{"compound": "thermal ALD growth of Rh on the Rh(211) surface by alternating pulses of (η5-C5H5)Rh(C2H4)2 and N2H4", "system": "doses: 10 Pa for 2 s then 100 Pa for 10 s, with 5 s purges", "method": "a mean-field microkinetic model on r2SCAN+rVV10//rev-vdW-DF2 (worse than guessing on published processes)", "remark": "this model missed its lab check; every site acts as a step edge in the model; the precursor already loosens a ligand as it lands; the model has no sink for the precursor's carbon, so any that stays limits growth; the slab's lower magnetic state isn't used; no growth of Rh, with solid C favoured; that may be false, as this functional puts deposition too far uphill; not yet steady", "net Rh growth per cycle (200 °C) [atoms/nm²]": 0.00}
{"compound": "thermal ALD of RhSi on Si-terminated MnP-type RhSi(011) (axes b < a < c) from Rh(Me-amd)(CO)2, then SiH2Cl2", "system": "doses: 10 Pa for 2 s then 100 Pa for 10 s, with 5 s purges, Me-amd: N,N'-dimethylacetamidinate", "method": "a mean-field microkinetic model on r2SCAN+rVV10//rev-vdW-DF2 (worse than guessing on published processes)", "remark": "this model missed its lab check; growth from the precursor alone may be false; the precursor already loosens a ligand as it lands; the model has no sink for the precursor's carbon, so any that stays limits growth; some by-products' volatility is assumed; no growth of RhSi, with solid C favoured; that may be false, as this functional puts deposition too far uphill", "net Rh growth per cycle (100 °C) [atoms/nm²]": 0.00, "net Si growth per cycle (100 °C) [atoms/nm²]": 0.00}